Simulation summary

crystal  symmetry  system  method  remark  formation energy [eV/atom]
In2La3Sc  P-3m1  -  PET-MAD-S 1.6 (machine-learned potential)  -  -0.45
BiSe4Ta  P2/m  two-dimensional (2D) nanosheet, 1 layer  MACE-MPA-0 (machine-learned potential)  doubtful: it includes the strain energy of another functional's geometry  -0.51
GaInO6Y2  R3  -  PBEsol  -  -2.66
NiPd2RuSi8  Cm  -  MACE-MPA-0 (machine-learned potential)  -  -0.28
As3Ga4P  P-43m  -  SCAN  -  -0.39
BaK5Sb3Sr  I-4m2  -  PBEsol  -  -0.60
GeLuO7ScSi  P1  -  PBEsol  -  -2.93
HfTiN  Cmmm  -  LDA  doubtful: it includes the strain energy of another functional's geometry  -1.73